First-principles data

Calculations on cleavage through a sheet of Ge on Ir sites in the (111) plane of Ir (space group Fm-3m) (3.91 Ge per nm² or 1 per 4 primitive cells of the plane, neutral cell, cut between atomic planes 2.22 Å apart) with r²SCAN (remark: not checked against measurements) yield a change in unrelaxed cleavage energy per Ge atom with respect to the pristine crystal of -0.98 eV, a maximum traction under rigid separation of 36.6 GPa and a relative change in cohesive strength (peak traction) vs. the pure crystal of -13.8 %.